Simulation summary

Calculations on β-antimony(III,V) oxide with PBEsol+D3(BJ) yield a calculated E<sub>g</sub> of 1.95 eV. Experimentally, SbO2 (phase not stated) has an optical gap of 2.95 eV (UV spectroscopy). Calculations on the (010) ordered Ga<sub>0.5</sub>Al<sub>0.5</sub>As surface [Cm] (8.0 Å thick film) with HSE06@PBE yield an E<sub>vac</sub> − E<sub>CBM</sub> of 3.47 eV. With r2SCAN, we obtain for the (110) intermetallic YHg surface [Pm-3m] (10.4 Å thick film) an average distance from each atom to its closest neighbor of 3.172 angstrom, an extent of the slab's atomic coordinates along the surface normal of 7.829 angstrom and a minimum interatomic distance of 3.164 angstrom. Calculations on manganese arsenide (Mn<sub>3</sub>As<sub>2</sub>) [C2/m] with PBE yield a calculated E<sub>g</sub> of 0.00 eV.